wurtzite ZnS (space group P63mc)
functional: HSE06+D3(BJ)
calculated widest DOS gap near the Fermi level E$_F$: 3.551 eV
calculated electronic gap between occupied and empty levels: 3.551 eV
experimental value: band gap = 3.91 eV (2H, 2 K, gap at Gamma)